Simulation summary

We ran HSE06 on anatase TiO₂ (8 GPa) and found that its theoretical E_g^dir is 3.983 eV. In experiments on TiO2 (anatase, I41/amd) at ambient pressure, the smallest direct gap is 3.5 eV.